We ran DFT-r2SCAN on LiLaMnTe₃ in Cmcm, orthorhombic and found that its net spin moment is 0.00 μ_B/atom.

When Zn₂B₂O₅ in P1̄, triclinic is calculated with DFT-r2SCAN, the net spin moment is 0.00 μ_B/atom.

We ran DFT-r2SCAN on Mn₂CoP₂ in P4₂/nmc, tetragonal and found that its net spin moment is 0.00 μ_B/atom.

When CuAu-ordered CuGaSe₂ is calculated with DFT-r2SCAN, the net spin moment is 0.00 μ_B/atom.

We ran r2SCANh on Sr₂(SeO₃)(SeO₄) in P2₁/m, monoclinic and found that its net spin moment is 0.00 μ_B/atom.

We ran r2SCAN+rVV10 on LaAu3I6 in R-3 and found that its net spin moment is 0.00 μ_B/atom.

We ran r2SCAN+rVV10 on Tl₂HgSiTe₄ in P4/nbm, tetragonal and found that its net spin moment is 0.00 μ_B/atom.

We ran DFT-PBE on C54 TiGe₂ and found that its net spin moment is 0.00 μ_B/atom.